DFT results

Q: What does PET-OMat-S (machine-learned potential) give for Y$_{2}$NiPdGa (No. 44)?
A: The lowest optical phonon at the zone centre (negative if imaginary) is 93.02 cm⁻¹.

Q: What does PET-OMAD-S (machine-learned potential) give for Ti$_{2}$MoSiGe$_{5}$ (No. 5)?
A: The lowest optical phonon at the zone centre (negative if imaginary) is 105.3 cm⁻¹.

Task: estimate the PET-OMat-S (machine-learned potential) result for YPt2Si (P63/mmc).
Answer: lowest optical phonon at the zone centre (negative if imaginary) 63.98 cm⁻¹

Q: What does MACE-MPA-0 (machine-learned potential) give for SrSc$_{2}$ZrO$_{6}$ (No. 123)?
A: The lowest optical phonon at the zone centre (negative if imaginary) is -247.0 cm⁻¹.

Q: What does hybrid DFT (HSE06) give for CoReAs$_{2}$ (No. 194)?
A: The lowest optical phonon at the zone centre (negative if imaginary) is 84.41 cm⁻¹.

Task: estimate the DFT-PBEsol result for CuSbN2 (I-42d).
Answer: lowest optical phonon at the zone centre (negative if imaginary) 74.39 cm⁻¹

Q: What does MACE-MPA-0 (machine-learned potential) give for Cd4S2SeTe (P3m1) (-2% uniaxial strain along [0001])?
A: The lowest optical phonon at the zone centre (negative if imaginary) is 26.37 cm⁻¹.

Task: estimate the MACE-MPA-0 (machine-learned potential) result for Ta$_{2}$Pt$_{2}$SiGe (No. 6).
Answer: lowest optical phonon at the zone centre (negative if imaginary) 69.55 cm⁻¹

Task: estimate the MACE-MPA-0 (machine-learned potential) result for Y$_{3}$AuIn$_{5}$ (No. 189).
Answer: lowest optical phonon at the zone centre (negative if imaginary) 45.84 cm⁻¹

Q: What does SevenNet-l3i5 (machine-learned potential) give for NbRu$_{2}$ (No. 194)?
A: The lowest optical phonon at the zone centre (negative if imaginary) is -92.81 cm⁻¹.

Task: estimate the PET-MAD-S 1.6 (machine-learned potential) result for Ca4SrTe5 (R-3m).
Answer: lowest optical phonon at the zone centre (negative if imaginary) 44.04 cm⁻¹

Q: What does PET-OMAD-S (machine-learned potential) give for Bi$_{3}$Sb$_{2}$Se$_{2}$ (No. 12)?
A: The lowest optical phonon at the zone centre (negative if imaginary) is 18.64 cm⁻¹.

Task: estimate the DFT-PBEsol result for L12-ordered AgCu$_{3}$.
Answer: lowest optical phonon at the zone centre (negative if imaginary) 132.2 cm⁻¹

Task: estimate the rVV10 result for C$_{6}$H$_{16}$ClN (No. 159) (at 1.5 gigapascals).
Answer: lowest optical phonon at the zone centre (negative if imaginary) 56.37 cm⁻¹

Q: What does DFT-PBEsol give for CoRuAl (I4mm)?
A: The lowest optical phonon at the zone centre (negative if imaginary) is 227.2 cm⁻¹.

Q: What does PET-OMAD-S (machine-learned potential) give for Hf$_{4}$ZrRh (No. 123)?
A: The lowest optical phonon at the zone centre (negative if imaginary) is 50.70 cm⁻¹.